Calculated properties

the W_Hf defect near the amorphous HfO<sub>2</sub>/1L WS<sub>2</sub> interface (at a depth of 2.2 Å in amorphous HfO<sub>2</sub> from interface 1, 7-fold coordinated by O) was studied in r²SCAN+rVV10 (remark: one site in one model; one charge is only metastable; the defect moves or rebonds away from this site; not converged with the cell's size; its depth differs with its charge; the same calculation in HSE06 missed its lab check), where its E<sub>t</sub> − E<sub>V</sub> (+1/0, ML WS<sub>2</sub>) equals 1.93 eV and its E<sub>t</sub> − E<sub>V</sub> (+1/-1, ML WS<sub>2</sub>) equals 1.81 eV.